DFT results

compound, space group, functional, remark, calculated band-gap energy [eV]
NiIn4, Cmce, r²SCAN+rVV10, -, 0.0
perovskite GdTiO3, -, DFT-HSE06, -, 2.1
LiP3H2, Cc, DFT-HSE06, -, 2.8
Ce8ThC9, I4/mmm, DFT-r2SCAN, -, 0.0
HoSbO4, P-1, DFT-HSE06, 4f levels left out, 4.3
LiCu5Mg3Zn4Al4Se16, P1, DFT-HSE06, -, 2.1
MgTa2N4, P4122, HSEsol, -, 1.9
CaZnO2, Pnma, DFT-HSE06, -, 3.7
Sr4Cd2As2Se3, P-3m1, G0W0 with spin-orbit coupling, -, 1.7
Rb3La2V3O12, C2/c, G0W0 with spin-orbit coupling, -, 6.2
KCo2Al9, P6/mmm, DFT-PBEsol, -, 0.0
chalcopyrite BeSnAs2, -, DD-RSH-CAM with spin-orbit coupling, -, 1.2